Computed values

formula; space group; theory; mh* along b [mₑ]; hole eff. mass (2° from ab-plane normal) [mₑ]
CaNp4O12; C2/m; DFT (r2SCAN); 22; 24